We ran DFT-HSE06 on CdH12TeO9 (space group R3) (on the lattice of MgH12TeO9) and found that its computed band-gap energy is 5.87 eV. We ran DFT-HSE06 on HfTaW2Ge2 (space group P4mm) and found that its computed band-gap energy is 0.00 eV. When BeCu2SiS4 (space group I-42m) is calculated with HISS, the computed band-gap energy is 3.28 eV. When Y2Cu2S (space group P-6m2) is calculated with DFT-r2SCAN, the computed band-gap energy is 0.00 eV.